With rev-vdW-DF2, we obtain for the reaction Ru(EtCp)(dmpd)* → Ru(dmpd)* + (EtCp)* on Ru(0001) precovered with 0.6 (EtCp) per nm² (1.59 nm² cell, dmpd: 2,4-dimethylpentadienyl) (remark: this method missed its lab check on clean surfaces' barriers; DFT didn't follow the whole path; the saddle is mainly another motion than the bond's breaking; the clean surface's value is doubtful) a transition-state destabilisation relative to the clean surface, both energies referenced to the gas (positive = less stable) of 0.40 eV.